Simulation summary

SrCu3Si2 (P63/mmc) / HISS / density of states within about 0.4 eV of the Fermi level 0.326 states/eV per atom
BaCuAs (I41md), Sb substituting for As, 1 in 10 / r2SCAN+rVV10 / substitution energy 0.36 eV
Cd₅Hg₂Te₇ (Cm), neutral Hg vacancy defect (site 1 of 2), 42-atom cell, from the pure elements / PET-OMat-S (machine-learned potential) / formation energy 1.52 eV
LiFeHf₂O₆ (R3) / r2SCAN meta-GGA / shear modulus (Hill average) 67.66 GPa / Young's modulus (Hill average) 175.8 GPa / elastic constant C11 271.8 GPa / elastic constant C12 122.5 GPa / elastic constant C13 76.85 GPa / elastic constant C33 229.2 GPa
TiVGe (P4/nmm), (001) slab, 14.0 Å film / r2SCAN meta-GGA / density of states within about 0.2 eV of the Fermi level 0.727 states/eV per atom / spin polarisation near the Fermi level 33.52 % / largest spin moment on one atom 0.861 μB
TaW₅ (C2/m), (110) slab, 12.0 Å film / r2SCAN+SOC / density of states within about 0.2 eV of the Fermi level 0.568 states/eV per atom
La4As2TeS (Imma), (110) surface, 15.3 Å film / BLYP (remark: doubtful: it includes the strain energy of another functional's geometry) / surface energy 0.38 J/m²
BaRh₂B₂ (I4/mmm), neutral native B interstitial, 25-atom cell / r2SCAN meta-GGA / density of states within about 0.4 eV of the Fermi level 0.325 states/eV per atom